First-principles data

* unsupported orthorhombic GeO2(001) film (α-PbO2 type, Pbcn, 6 cation layers), 4.3 × 5.3 × 4.8 Å cell setting, 2×1 lateral supercell, uptake of 5 H2O per 46 Å² of each surface: r²SCAN+rVV10 (remark: not checked against measurements) energy relative to the bulk rutile (P42/mnm) phase and free H2O at 0 K -67.8 meV per cation, energy of the crystal that it was cut from relative to the bulk rutile (P42/mnm) phase 99.7 meV per cation